r2SCAN predicts that tetragonal NiLaBP (P4/nmm) has a density of states within about 0.2 eV of the Fermi energy of 0.303 states/eV per atom.
AM05 predicts that the orthorhombic TaTiSi4(0 1 0) surface (Amm2) (7.1 Å film) has a density of states within about 0.2 eV of the Fermi energy of 0.454 states/eV per atom.
LDA gives the zinc-blende TaC(1 1 0) surface (17.0 Å film) a density of states within about 0.2 eV of the Fermi energy of 0.388 states/eV per atom.
PBEsol gives the hexagonal NbSiC2(10-10) surface (P6_3mc) (13.9 Å film) a density of states within about 0.2 eV of the Fermi energy of 0.278 states/eV per atom.
LDA predicts that rhombohedral AgMg (R-3m) has a density of states within about 0.2 eV of the Fermi energy of 0.316 states/eV per atom.
PBEsol gives a (110) slab of RhMg (about 11 Å thick) a density of states within about 0.2 eV of the Fermi energy of 0.816 states/eV per atom.
RPBE predicts that the (110) surface of CuCoAl2 (P4/mmm) (6.0 Å film) has a density of states within about 0.2 eV of the Fermi energy of 0.570 states/eV per atom.
PBE+SOC gives a nanosheet of 2H-NbS2 (2 layers) a density of states within about 0.2 eV of the Fermi energy of 0.848 states/eV per atom.
PBE+D3(BJ) gives a nanosheet of monoclinic ordered Zr0.5Ti0.5Se2 (P2/m) (3 layers) (remark: doubtful) a density of states within about 0.2 eV of the Fermi energy of 0.178 states/eV per atom.
PBEsol gives trigonal Nb2CN (P-3m1) a density of states within about 0.2 eV of the Fermi energy of 0.425 states/eV per atom and a ⟨vF⟩ of 4.573 10⁵ m/s.
optB86b-vdW gives B2 MgAu (Pm-3m) a density of states within about 0.2 eV of the Fermi energy of 0.280 states/eV per atom and a ⟨vF⟩ of 13.49 10⁵ m/s.
LDA predicts that orthorhombic NiLaMg2 (Cmcm) has a density of states within about 0.2 eV of the Fermi energy of 0.610 states/eV per atom.
PBE gives the orthorhombic Cu3AgCo(0 1 0) surface (Imm2) (5.5 Å film) (remark: doubtful) a density of states within about 0.2 eV of the Fermi energy of 0.925 states/eV per atom.
PBE gives the (100) surface of Ba4Sr (I4/m) (5.4 Å film) a density of states within about 0.2 eV of the Fermi energy of 0.944 states/eV per atom.
LDA predicts that the (10-10) surface of AgCu2 (P-3m1) (7.0 Å film) (remark: doubtful: the k-mesh, or the interpolation on it, may be too coarse) has a density of states within about 0.2 eV of the Fermi energy of 0.279 states/eV per atom.
rev-vdW-DF2 predicts that the (100) surface of CaYAgGe (C2/m) (16.6 Å film) has a density of states within about 0.2 eV of the Fermi energy of 0.625 states/eV per atom.
r2SCAN predicts that hexagonal Ga3ScC3 (P-6m2) has a density of states within about 0.2 eV of the Fermi energy of 0.544 states/eV per atom.
PBE predicts that the (10-10) surface of AuCuSb2 (P-3m1) (15.1 Å film) has a density of states within about 0.2 eV of the Fermi energy of 0.334 states/eV per atom.
PBEsol gives the (100) surface of Si9C (Imm2) (5.5 Å film) a density of states within about 0.2 eV of the Fermi energy of 0.238 states/eV per atom.
PBEsol gives the (10-10) surface of Ta5NbN6 (P-62m) (9.0 Å film) a density of states within about 0.2 eV of the Fermi energy of 0.452 states/eV per atom.
AM05 predicts that the orthorhombic Ag2W3(0 1 0) surface (Fmmm) (8.9 Å film) has a density of states within about 0.2 eV of the Fermi energy of 0.758 states/eV per atom.
PBEsol gives the orthorhombic TaHfSi(0 1 0) surface (Amm2) (3.5 Å film) a density of states within about 0.2 eV of the Fermi energy of 0.968 states/eV per atom.
PBE predicts that trigonal W2Ti (P-3m1) has a density of states within about 0.2 eV of the Fermi energy of 1.043 states/eV per atom and a ⟨vF⟩ of 3.759 10⁵ m/s.
RPBE gives a (001) film of MnP (about 9 Å thick, with B for the outermost P) a density of states within about 0.2 eV of the Fermi energy of 0.763 states/eV per atom, a spin polarisation in the vicinity of the Fermi level of -26.33 % and a maximum local spin moment of 2.139 Bohr magnetons.